DFT results

Compound & Symmetry & System & Functional & Remark & Formation energy E$_{f}$ [eV] \\
\hline
monoclinic Nb$_{2}$Cr$_{2}$CN & P2$_{1}$/m & neutral chromium vacancy (next to 1 C), 24-atom supercell, elemental reference states & MACE-MPA-0 (machine-learned potential) & - & 2.9 \\
hexagonal KCo$_{2}$In$_{9}$ & P6/mmm & neutral indium vacancy (10-fold site), 24-atom supercell, elemental reference states & DFT-PBEsol & doubtful: it includes the strain energy of another functional's geometry & 1.4 \\